[r2SCAN+rVV10] SbTeAt (space group C2/m): minimum Sb–Te interatomic distance = 2.84 Å, minimum Sb–At interatomic distance = 3.28 Å
[r2SCAN+rVV10] BaCdBi2 (space group I4/mmm): minimum Cd–Bi interatomic distance = 3.02 Å, NN Bi–Bi separation = 3.32 Å, minimum Ba–Bi interatomic distance = 3.59 Å
[r2SCAN meta-GGA] Mn2AlC (space group R3m): minimum Mn–C interatomic distance = 1.97 Å, minimum Mn–Al interatomic distance = 2.68 Å
[r2SCAN meta-GGA] SrMg3Au (space group P2_1/m): minimum Mg–Au interatomic distance = 2.74 Å, minimum Sr–Au interatomic distance = 3.17 Å
[r2SCAN meta-GGA] Sc4IrGa12 (space group Im-3m): minimum Ir–Ga interatomic distance = 2.45 Å, NN Ga–Ga separation = 2.69 Å, minimum Sc–Ga interatomic distance = 2.94 Å
[r2SCAN+U] RbCeZn2Br8 (space group R-3): minimum Zn–Br interatomic distance = 2.32 Å, minimum Ce–Br interatomic distance = 2.93 Å, minimum Rb–Br interatomic distance = 3.94 Å
[r2SCAN meta-GGA] SrNiSn4 (space group Cmcm): minimum Ni–Sn interatomic distance = 2.56 Å, NN Sn–Sn separation = 3.00 Å, minimum Sr–Sn interatomic distance = 3.37 Å
[r2SCAN meta-GGA] Li2UV2S6 (space group C2/m): minimum V–S interatomic distance = 2.43 Å, minimum Li–S interatomic distance = 2.54 Å, minimum U–S interatomic distance = 2.62 Å
[r2SCAN+rVV10] BiAsSe3 (space group P2_1/m): minimum As–Se interatomic distance = 2.41 Å, minimum Bi–Se interatomic distance = 2.80 Å
[r2SCAN meta-GGA] AuSn (space group Cmcm): minimum Au–Sn interatomic distance = 2.82 Å
[r2SCAN meta-GGA] BaIn2HfF8 (space group P2/m): minimum Hf–F interatomic distance = 1.99 Å, minimum In–F interatomic distance = 2.56 Å, minimum Ba–F interatomic distance = 2.64 Å
[r2SCAN meta-GGA] LaPdGa6 (space group P4/mmm): NN Ga–Ga separation = 2.42 Å, minimum Pd–Ga interatomic distance = 2.57 Å, minimum La–Ga interatomic distance = 3.34 Å